Compound, Space group, System, Functional, Remark, Result
amorphous Ga-Zn mixed oxide with a molar Ga-to-Zn ratio of 1:1, -, "Zn atom (bonded to 4 O at 1.91 to 1.99 Å), no defects, quench #7", r2SCAN, such values missed their lab check; a learned potential made the glass, C_Q (e²qQ/h) of ⁶⁷Zn 19.0 MHz; electric-field-gradient (EFG) asymmetry η 0.40
amorphous In-Ga oxide (In:Ga = 1:5), -, "O atom (bonded to 3 Ga; 3.47 Å from the defect) at interstitial H (charge -1; as a hydroxyl; nearest metals Ga at 2.4 Å, Ga at 2.7 Å, In at 2.7 Å, Ga at 2.8 Å and In at 3.2 Å)", HSE06 on r2SCAN geometries, "such values missed their lab check; a learned potential made the glass; it may ionize in a larger cell; metals trap two of the electrons, and in HSE06 such forms are almost never as stable as charge +1", ¹⁷O quadrupolar coupling constant C_Q 6.58 MHz
the reaction CoCl2* → CoCl* + Cl* on Al/Co-terminated CoAl(110) precovered with 17.6 Co per nm², -, 0.91 nm² cell, rev-vdW-DF2, "this method missed its lab check on clean surfaces' barriers; an adsorbed state may be short-lived; the barrier may be too high, as the path starts above the reactants' lowest state", reverse activation energy relative to the separately adsorbed products 0.55 eV
bilayer of MoSiGeN4 (N-Ge-N-Mo-N-Si-N from the bottom) on MoSiGeN4 (N-Si-N-Mo-N-Ge-N from the bottom) sliding from AbBcBbA BcCaCcB to AbBcBbA CaAbAaC stacking, -, "stacking order: bottom → top, anions: uppercase", optB86b-vdW, not checked against measurements, "unit-cell parameter frozen at the single-layer value 2.953 angstrom; change in the electrostatic potential discontinuity, top-side minus bottom-side vacuum -167.1 mV; switchable P_2D (half the absolute change in vertical dipole per area) 0.740 pC/m; critical shear stress for interlayer sliding 498 MPa; 2D elastic tensor component C11 of one layer 489.2 N/m; 2D elastic tensor component C12 of one layer 146.4 N/m"
"interfacial H in the Cu(111)/N-TaN(0001) coincidence interface (N-terminated TaN, WC structure type)", -, "interfacial solute density of one atom per 0.66 nm², 4:3 surface cells in coincidence at 30°, TaN side strained by -0.6% and -0.6%", PBEsol, "the same calculation in r2SCAN missed its lab check; an idealized interface, with no sites tried inside the TaN; the fracture surfaces are metastable", "Rice-Wang change in work of separation per solute atom, solute on the TaN fracture surface (negative if embrittling) -1.13 eV"
bare rutile TiO2(110), -, "ordered monolayer of the thiol C6H6S (R-SH → RS* + H*, R = phenyl, H* on a surface anion)", BEEF-vdW on rev-vdW-DF2 geometries, "not checked against measurements; sensitive to the slab's thickness; a small difference, which magnifies errors; at one density or more, protons moved, so the layer isn't quite the equation's product", "incremental reaction energy per added molecule (2.61 → 3.49 nm⁻², negative if exothermic) -0.4 eV"
"C dangling bond (backed by three Si, a C adatom over a second-layer C) with P in place of the C near the interface of SiO2 on the polar faces of 4H-SiC", -, "d = 0.4 Å into a-SiO2 from interface 1, 4H-SiC(0001) Si face / a-SiO2", HSE06, one site in one model, "net spin magnetic moment in charge state -2 0.00 Bohr magnetons; d(P–Si), shortest bond of the P atom, q = -2 2.235 angstrom; IAO partial charge on P (charge state -2) -0.45 e"
non-crystalline SrTiO3, -, "reaction Ti-O + H2 → Ti-H + H-O of one molecule with one Ti-O bond, one typical scissile bond of 1.99 Å, first coordination shell of the attacked Ti: 5 O, of the leaving O: 2 Ti, 2 Sr at 86°, 97° and 101° from the bond", r2SCAN+rVV10, this method missed its lab check on reaction energies; a learned potential made the glass; other bonds change too; the search is unsure in glasses with a metal; reducing the cations instead may be far more favourable, "ΔE_rxn (vs. free molecule + empty glass, negative = favourable) 1.21 eV"
Tm-doped tetragonal (P42/nmc) ZrO2 with Tm on 6.25% of cation sites and compensating vacancies on 1.56% of O sites, -, "stress-free, Zr30Tm2O63 SQS supercell, one configuration", r2SCAN, the same calculation in r2SCAN+rVV10 missed its lab check, "tr(ε^S)/3 (static, relative) 46.4; smallest eigenvalue of the static ε_r tensor at zero strain change 20.4; intermediate principal static κ at fixed strain 57.7; maximum principal value of the clamped static dielectric tensor (constant strain) 61.2"
surface reaction SiH3Cl_ad → SiH3_ad + Cl_ad on Si-terminated WSi2(112) (tetragonal phase) in the presence of 6.4 coadsorbed Br per nm², -, 1.24 nm² surface supercell, harmonic transition-state theory on optB88-vdW//rev-vdW-DF2, "the same calculation in rev-vdW-DF2 missed its lab check on clean surfaces' barriers; the layer has a lower arrangement that the search missed; the surface itself rearranges; the layer rearranges into a higher form than its reference, and a lower one may exist", "log10 of the probability of reaction per impinging gas molecule at 300 °C, provided the layer does not block it -16.2"
clean (110) surface of AlAs, -, "reaction Sn (adatom) + Al (top layer) → Sn (top layer) + Al (adatom) (incorporation of an adatom), 1.36 nm² surface cell", r2SCAN+rVV10, not checked against measurements, "ΔE_inc, negative for favorable incorporation 0.40 eV"
CH3O on Ir(111) in the presence of preadsorbed EtCp (1.9 ligands/nm²), -, 1.61 nm² surface supercell, optB88-vdW//rev-vdW-DF2, the same calculation in rev-vdW-DF2 missed its lab check on clean surfaces, "formation energy relative to CH4(g), H2O(g) and H2(g) 1.02 eV"
amorphous In-Ga-Zn oxide (In:Ga:Zn = 1:3:2), -, "O atom (bonded to 1 In, 1 Ga and 1 Zn at 1.83 to 2.14 Å), defect-free, quenched sample 6", HSE06 on r2SCAN geometries, such values missed their lab check; a learned potential made the glass, ¹⁷O quadrupolar coupling constant C_Q 5.02 MHz
amorphous In-Zn mixed oxide with a molar In-to-Zn ratio of 5:1, -, "O atom (bonded to 4 In; 2.61 Å from the defect) at interstitial H (charge +1; as a hydroxyl; nearest metals Zn at 2.4 Å, In at 2.6 Å, In at 2.7 Å, In at 3.0 Å and In at 3.1 Å)", r2SCAN, such values missed their lab check; a learned potential made the glass, ¹⁷O quadrupolar coupling constant C_Q 3.51 MHz; electric-field-gradient (EFG) asymmetry η 0.83
"initially bare Rh(100), after adsorbing 27.9 H per nm²", -, 1.15 nm² cell, r2SCAN+rVV10, its electronic state is in doubt; r2SCAN+rVV10's magnetism here may be an artefact, number of cleaved back bonds in the supercell 0
iridium monosilicide (IrSi), "Pnma, No. 62", "Mn(Ir) defect, chemical potentials bounded by the elemental phases or spontaneous vacancy formation, competing compounds not considered", PBEsol on r2SCAN geometries, not checked against measurements, "solution energy of Mn under Ir-rich conditions, relative to bulk Mn 0.68 eV; solution energy of Mn under Si-rich conditions, relative to bulk Mn -0.77 eV"